Computed values

When an H atom (neighbours In at 2.00 Å (which has 5 O), In at 2.05 Å (5 O), In at 2.29 Å (5 O); nearest O at 2.45 and 2.50 Å) at interstitial H (charge -1; as H on metal; nearest metals In at 2.0 Å, In at 2.1 Å, In at 2.3 Å, Zn at 2.8 Å and Ga at 3.4 Å) in amorphous 5:1:3 indium-gallium-zinc oxide is calculated with HSE06 on r2SCAN geometries (remark: such values missed their lab check, which had only other elements; a learned potential made the glass; usually not the lowest form at this charge), the electric quadrupole coupling constant C_Q of the ²H nucleus is 0.023 MHz and the EFG asymmetry parameter η is 0.75.
When Ce-substituted Hf0.5Zr0.5O2 with the tetragonal P42/nmc structure and an Ce cation fraction of 3.12% (σ = 0, single SQS configuration, Zr16Hf15CeO64) is calculated with r2SCAN+rVV10, the effective coordination number (ECN) of Ce is 7.6, the average length of bonds to Ce is 2.289 angstrom, the effective coordination number (ECN) of Hf is 6.6, the average length of bonds to Hf is 2.141 angstrom, the effective coordination number (ECN) of Zr is 6.7 and the average length of bonds to Zr is 2.156 angstrom.
We ran binary-encounter-Bethe (BEB) theory on Hartree-Fock orbitals with an ωB97M-V threshold on gaseous AlMe(SiMe3) (name: methyl(trimethylsilyl)aluminium) (remark: not checked against measurements) and found that its electron-impact ionization rate constant (Maxwellian EEDF, Te = 2 eV) is 1.6e-15 m³/s, its electron-impact ionization rate constant (Maxwellian EEDF, Te = 3 eV) is 7.8e-15 m³/s, its electron-impact ionization rate constant (Maxwellian EEDF, Te = 5 eV) is 3.6e-14 m³/s and its electron-impact ionization rate constant (Maxwellian EEDF, Te = 10 eV) is 1.6e-13 m³/s.
We ran PBE0-D3(BJ)//ωB97X-D3(BJ) on the electron-induced loss of a singly charged chlorine cation from gas-phase SiCl(OH)3 leaving neutral Si(OH)3 and 2 free electrons (remark: not checked against measurements) and found that its thermochemical threshold at 0 K is 17.94 eV.
We ran HSE06 on r2SCAN geometries on an H atom (neighbours Zn at 1.76 Å (which has 5 O); nearest O at 2.26 and 2.46 Å) with the most spin in its sphere at interstitial H (charge 0; as H on metal; nearest metals Zn at 1.8 Å, Ga at 2.6 Å, Ga at 2.7 Å, Ga at 2.9 Å and Zn at 3.1 Å) in amorphous 2:3:1 indium-gallium-zinc oxide (remark: a learned potential made the glass; this form is never the stable one in HSE06) and found that its isotropic ¹H HFCC is 1096 MHz, its smallest-magnitude principal value of the ¹H hyperfine tensor is 1091 MHz, its principal ¹H hyperfine coupling constant of intermediate magnitude is 1095 MHz and its principal hyperfine parameter Aii of ¹H (largest in magnitude) is 1100 MHz.
We ran optB88-vdW//rev-vdW-DF2 on an adlayer of OH on Al-terminated θ-CuAl2(001) (1.46 nm² cell) (remark: not checked against measurements; the surface itself rearranges; at best metastable in rev-vdW-DF2; may be far too high, as forms that rebuild the surface were set aside) and found that its E_f per adsorbate at 16.4 nm⁻² (average, referenced to H2O(g) and H2(g)) is -1.45 eV.
We ran PBEsol + Landauer transport on Si at the Σ3 [1-10] symmetric tilt grain boundary with (111) boundary plane in bcc Mo (substitutional at Mo site, 2.91 solute atoms/nm²) (remark: the same calculation in r2SCAN missed its lab check on pure metals' clean boundaries) and found that its excess specific resistance relative to the clean boundary is 0.169 fΩ m², its areal resistance is 0.938 fΩ m², its mean electron reflection probability is 54.0 % and its area-normalised Landauer conductance, G/A is 0.5758 ×10¹⁵ S/m².
When an O vacancy (charge +2; 5.1 Å into the amorphous Al2O3 from the interface; nearest its centre are O at 2.2 Å, Al at 2.2 Å and Al at 2.2 Å) in a stack of amorphous InGaZnO4 capped with amorphous Al2O3 is calculated with PBEsol on HSE06 geometries (remark: atoms' shifts narrowly missed their lab check; one small model of the interface; includes a wider rearrangement of the stack), the Al 2p ΔBE due to the defect (initial state, single atom, r = 3.4 Å from the defect centre) is 0.48 eV, the defect-induced Al 2p XPS binding energy shift in the initial-state approximation for the one atom of the lower-valued of 2 types located 3.8 Å from the center of the defect is 0.45 eV and the defect-induced initial-state Al 2p binding-energy shift for one atom 3.8 Å from the defect center (higher-valued of 2 site types at that distance) is 0.75 eV.
We ran PBE0-D3(BJ) on r2SCAN+rVV10 geometries on the reaction Hf-O + HF → Hf-F + H-O of one molecule with one Hf-O bond in a-HfAl2O5 (at a typical 2.29 Å bond making Hf–O–Hf angles of 94° and 103°, target Hf bonded to 7 O, leaving O to 3 Hf) (remark: the same calculation in r2SCAN+rVV10 missed its lab check on reaction energies; a learned potential made the glass; other bonds change too; the search is unsure in glasses with a metal; the molecule falls apart with no barrier) and found that its energy of the product minus that of the free molecule plus the empty glass is -0.61 eV.
We ran r2SCAN+rVV10 on the reaction O-[C3H9Si]* + HfCl4 → O-HfCl3* + [C3H9Si]Cl at a full inhibitor layer of (dimethylamino)trimethylsilane (bound by SiMe3(NMe2) + H* → SiC3H9* + C2H7N; 3.0 per nm²) on m-ZrO2(-111) hydroxylated with 4.5 bridging OH nm⁻² (cell footprint 1.33 nm²) and found that its r‡(Si–Cl) for the reacting atoms is 2.33 angstrom, its r‡(Hf–O) for the reacting atoms is 2.00 angstrom, its r‡(Si–O) for the reacting atoms is 2.04 angstrom and its r‡(Hf–Cl) for the reacting atoms is 2.55 angstrom.
When a vacancy of N in Si2N2O (Cmc21) (in its lowest form at each charge) is calculated with DD-r2SCAN (remark: the same atoms are lower as another defect; not checked against measurements), the E(+1/0) - E_VBM is 3.87 eV, the rate of change with pressure of ET − EV for the (+1/0) level is 27 meV/GPa and the shift per unit pressure of the (+1/0) trap depth measured from the conduction band edge, EC − ET is 36 meV/GPa.
We ran PBEsol on r2SCAN geometries on H on O's site (1.8 Å into the amorphous Al2O3 from the electrode's outer plane; nearest its centre are H at 0.0 Å, Al at 1.7 Å and Ti at 2.0 Å) in a stack of a-Al2O3 between two TiN(001) contacts (5.2 extra O/nm²) (remark: atoms' shifts narrowly missed their lab check; one small model of the interface; the stack has a lower, rebuilt form) and found that its Ti 2p ΔBE due to the defect (initial state, single atom, r = 3.4 Å from the defect centre) is -0.02 eV and its Ti 2p ΔBE due to the defect (initial state, single atom, r = 3.5 Å from the defect centre) is 0.12 eV.
We ran r2SCAN+rVV10 on wurtzite Al0.67Sc0.33N with Ca on 2.08% of the cation sites and O on 2.08% of the anion sites (stress-free, one quasi-random Al31Sc16CaN47O cell) (remark: this method missed its lab check) and found that its thickness coupling coefficient kt² is 24.0 %.
When a C atom (in C6H5S; bonded to H and 2 C, and to Co of the surface; C-C 1.43 to 1.44 Å, C-surface Co 2.04 Å; one of 2 alike) of reacted PhSH (split into C6H5S (on Co) and H (on Co)) on clean Co(0001) surface (at a coverage of 1.19/nm²) is calculated with r2SCAN+rVV10 (remark: other products may be lower), the carbon–hydrogen bond length is 1.08 angstrom and the height z (z = 0 at the top heavy atom of the adsorbate-free surface) is 2.2 angstrom.
We ran ωB97M-V//ωB97X-D3(BJ) on the gas-phase dissociation SiCl2(OSiH3)⁺ → SiCl(OSiH3)⁺ + Cl (remark: not checked against measurements) and found that its energy of dissociation at 0 K is 4.59 eV.
We ran a mean-field microkinetic model on RPBE//rev-vdW-DF2 (worse than guessing on published processes) on thermal atomic layer deposition of MoSi2 from MoI4, followed by Si2Cl6 and then H2, on the Si-terminated (112) surface of tetragonal MoSi2 (doses: 10 Pa for 2 s then 100 Pa for 10 s then 100 Pa for 10 s, with 5 s purges) (remark: this model missed its lab check; growth from the precursor alone may be false; no growth of MoSi2; that may be false, as this functional puts deposition too far uphill) and found that its net Mo growth per cycle at 100 °C is 0.00 atoms/nm², its net Si growth per cycle at 100 °C is 0.00 atoms/nm², its net Mo growth per cycle at 200 °C is 0.00 atoms/nm² and its net Si growth per cycle at 200 °C is 0.00 atoms/nm².
When the gas-phase reaction Mo(CO)5(thf) → Mo(CO)5 + THF (thf: tetrahydrofuran) is calculated with a collision-limit estimate on CCSD(T)//PBE0-D3(BJ) (remark: not checked against measurements), the upper limit of log10 k∞ (k∞ in s⁻¹) at 200 °C is 6.1, the upper limit of log10 k∞ (k∞ in s⁻¹) at 300 °C is 8.3 and the upper limit of log10 k∞ (k∞ in s⁻¹) at 400 °C is 9.8.
We ran r²SCAN on an In atom (bonded to 5 O; 2.24 Å from the defect) at an O vacancy (charge +2; the missing O was bonded to 1 In and 2 Zn; nearest metals In at 2.2 Å, Zn at 2.4 Å, Zn at 2.5 Å, Ga at 2.7 Å and Ga at 2.8 Å) in amorphous InGaZnO4 (remark: such values missed their lab check, which had only other elements; a learned potential made the glass; the sign means little, as η is near 1) and found that its ¹¹⁵In quadrupolar coupling constant C_Q is 207 MHz and its EFG asymmetry parameter η is 0.95.
When the etch step (*Si)2(*SiH)Si(OH) + H2O(g) + H2O(g) → (*Si)(*SiH)Si(OH)2 + *SiH + H2O(g) (H2O breaking the Si-Si back bond, with a second H2O as the proton's relay) on (2×1)-reconstructed Si(100) with OH/H-capped dimers (one of each per dimer), every OH on the same side of the row (simulation cell with a 1.18 nm² cross-section parallel to the surface) is calculated with r2SCAN+rVV10, the lower bound on the imaginary-mode wavenumber of the transition state is 870 1/cm.
When the reaction Mo(MeCp)(CO)2(NO) → Mo(MeCp)(CO)(NO)* + CO (Mo(MeCp)(CO)2(NO) = dicarbonyl(methylcyclopentadienyl)(nitrosyl)molybdenum) on NH2/NH3-terminated AlN(0001), with NH2 on 3/4 and NH3 on 1/4 of the topmost Al atoms (cell footprint 1.00 nm²) is calculated with ωB97M-V//r2SCAN+rVV10 (remark: not checked against measurements; the polar slab has an unscreened field), the reaction energy from the separated reactants to the adsorbed products is 0.01 eV, the reaction energy from the separated reactants to the separated products is 0.21 eV and the desorption energy E_des of the gas-phase product is 0.20 eV.
We ran RPBE//rev-vdW-DF2 on the dissociation step Si(CH3)3(N(CH3)2)(ad) → Si(CH3)3(ad) + N(CH3)2(ad) on the W(110) slab (remark: only an estimate, as no saddle converged; the reactant is unbound in this method, so this means little) and found that its Ea from the adsorbed reactant is 1.04 eV.
We ran transition-state theory on r2SCAN+rVV10 on (dimethylamino)dimethyl(octyl)silane adsorbed on amorphous Al2O3 with 7.2 OH/nm² (10 Pa gas pressure, 2.22 nm² cell) (remark: not checked against measurements; crowded by its periodic images; one patch of a glass that a learned potential made; the slab has a lower form) and found that its lg θeq for molecular adsorption at 250 °C, with no reactions considered is -3.0.
We ran B2GP-PLYP-D3(BJ)//ωB97X-D3(BJ) on the gas-phase dissociative ionization e⁻ + Ta(OEt)3 → Ta(OEt)2⁺ + OEt + 2 e⁻ (remark: not checked against measurements; a ground state's spin is unsure; a structure keeps a stray imaginary mode) and found that its thermochemical threshold at 0 K is 11.36 eV.
We ran HISS on oxygen-vacancy–fluorine complex near the interface of an amorphous SiO2 film on amorphous InGaZnO4 (1.3 Å from interface 1 on the amorphous InGaZnO4 side) (remark: one site in one model; a lower structure may be missing; not checked against measurements) and found that its F binding energy with EF at the valence band edge of a-InGaZnO4 (free-atom reference, positive = bound) is 2.11 eV and its binding energy Eb referenced to an isolated F atom, positive for a bound state, for the Fermi level at the middle of the amorphous InGaZnO4 band gap is 3.89 eV.